Within DFT (PBEsol), tetragonal TaVC₂ (P4/mmm) is found to have a DOS within ~0.2 eV of EF of 0.508 states/eV per atom and an average vF of 5.173 10⁵ m/s.

A slab model of the (001) surface of NbTa₂Si₆ (film thickness ca. 13 Å, {0001} surface in the underlying hexagonal setting) was studied in WC, where its DOS within ~0.2 eV of EF equals 0.653 states/eV per atom.

the monoclinic Zr₂HfN₃(010) surface (C2/m) (14.4 Å thick layer) was studied in DFT (PBEsol), where its DOS within ~0.2 eV of EF equals 0.352 states/eV per atom.

The (010) surface of CoNiGeSi (Pmc21) (11.6 Å film) was studied in DFT (PBE), where its DOS within ~0.2 eV of EF equals 0.377 states/eV per atom.

Within DFT (PBEsol), the (11-20) surface of AgInSn (P3m1) (6.8 Å film) is found to have a DOS within ~0.2 eV of EF of 0.451 states/eV per atom.

the bcc iron(001) surface (4.2 Å thick layer) was studied in r2SCAN+rVV10, where its DOS within ~0.2 eV of EF equals 0.981 states/eV per atom, its spin polarization P close to the Fermi level equals -63.59 % and its maximum site-projected spin moment equals 3.149 μB.

Within DFT (PBEsol), a (100) film of Ag2NiSn (about 9 Å thick (on the ordered crystal's own axes), with Co for the outermost Ni) is found to have a DOS within ~0.2 eV of EF of 0.771 states/eV per atom, a spin polarization P close to the Fermi level of -29.42 % and a maximum site-projected spin moment of 1.282 μB.

Within optB88-vdW, the orthorhombic NiPtSi₂(010) surface (Pmc2₁) (11.7 Å thick layer) is found to have a DOS within ~0.2 eV of EF of 0.494 states/eV per atom.

Within rev-vdW-DF2, the orthorhombic IrGe(001) surface (Pnma) (9.4 Å thick layer) (remark: doubtful: the average over energy may be far from the value at the Fermi level itself, and can even change the other way) is found to have a DOS within ~0.2 eV of EF of 0.409 states/eV per atom.

Within PBE+D3(BJ), a sheet of NbW2S5Se (Cm) (2 layers) is found to have a DOS within ~0.2 eV of EF of 0.388 states/eV per atom.

the trigonal Fe₂Cr(10-10) surface (P-3m1) (13.7 Å thick layer) was studied in DFT (PBEsol), where its DOS within ~0.2 eV of EF equals 1.037 states/eV per atom, its spin polarization P close to the Fermi level equals 8.74 % and its maximum site-projected spin moment equals 2.233 μB.

A slab model of the (0001) surface of In₃Ni₂ (~11 Å thick, outermost In replaced by Si) was studied in rVV10 (remark: doubtful), where its DOS within ~0.2 eV of EF equals 0.382 states/eV per atom.